DFT results

## low-density non-crystalline InGaZnO4 (mass density 4.75 g/cm³), 24 Zn atoms, quenched, defect-free, sample ID 7
r2SCAN results
remark: such values missed their lab check; a learned potential made the glass
mean size of the quadrupole coupling C_Q of ⁶⁷Zn (over all): 27.0 MHz
mean size of the quadrupole coupling C_Q of ⁶⁷Zn (over the 3 bonded to 3 O): 51.3 MHz
mean size of the quadrupole coupling C_Q of ⁶⁷Zn (over the 21 bonded to 4 O): 23.6 MHz